Calculated properties

alpha-GaN, Mo_i defect, charge +4, atom: Ga with 4 N at 1.84 to 2.13 Å, 1 Mo at 2.44 Å and 3 Ga at 2.59 to 2.69 Å, 2.4 Å from the defect
functional: PBEsol ΔSCF on r²SCAN geometries
remark: such values missed their lab check, which had only other elements
Ga 2p core-level binding energy shift from the defect-free crystal: 1.98 eV

non-crystalline In-Ga oxide of metal composition In:Ga = 1:5, Ga atom (neighbours O at 1.85, 1.89 and 1.93 Å; H at 1.55 Å; nearest metal Ga at 3.06 Å; 1.55 Å from the defect) at interstitial H (charge -1; as H on metal; nearest metals Ga at 1.6 Å, Ga at 2.9 Å, In at 3.4 Å, In at 3.4 Å and Ga at 3.5 Å)
functional: r²SCAN ΔSCF
remark: not checked against measurements; a learned potential made the glass; usually not the lowest form at this charge; without the cell's charged background, about 0.2 eV higher per unit of positive charge
core-electron binding energy shift ΔCEBE of Ga 2p from the Ga mean in the defect-free film: -0.29 eV